First-principles data

[r2SCAN+rVV10] Be2CdSe3(100) surface (space group Fdd2): ionization energy = 6.15 eV
[PBEsol] B2Nb2Ru (space group P4/mnc): energy of formation = -0.67 eV/atom
[Boltzmann equation in r2SCAN] AgAlMg2Te4 (space group I-42m): share of the lattice thermal conductivity that is tunnelling between modes at 300 K by the Boltzmann equation in r2SCAN = 2.48 %, ratio of the best direction's lattice thermal conductivity to the worst's at 300 K by the Boltzmann equation in r2SCAN = 1.02, lattice thermal conductivity in its worst direction at 300 K by the Boltzmann equation in r2SCAN = 2.85 W/(m K), mean width of the phonons, as a share of their frequency, in r2SCAN at 300 K = 1.5 %, mean lattice thermal conductivity at 300 K by the Boltzmann equation in r2SCAN = 2.87 W/(m K)
[r²SCAN] MgRh3Zr2 (space group P-3m1): net moment = 0.00 μB/atom
[AMSET without the carriers' screening of phonons (r2SCAN's bands fitted to HSE06's, with spin-orbit coupling)] CdMgTe4Zn2 (space group I-4), temperature: 900, bands: hse06, carriers: holes, doping: 19: Seebeck coefficient with 10¹⁹ holes per cm³ at 900 K by AMSET = 441 μV/K, peak power factor with holes at 900 K by AMSET = 15.8 μW/(cm K²), peak power factor with holes at 900 K by AMSET along the best axis = 16.1 μW/(cm K²), ratio of the best axis's peak power factor with holes at 900 K by AMSET to the worst axis's at that doping = 1.1, peak figure of merit with holes at 900 K for an assumed lattice = 0.84
[r2SCAN+U] BaMn2O4 (space group P2_1/m): density = 5.29 g/cm³, energy above competing phases = 11 meV/atom
[r2SCAN+rVV10] CuTe4Y5 (space group C2/m): density = 6.04 g/cm³, energy above competing phases = 19 meV/atom, cohesive energy = 4.90 eV/atom, states at Fermi level = 0.39 per eV per atom
[r2SCAN+rVV10] SeTa2 (space group P4/nmm): bulk modulus = 87 GPa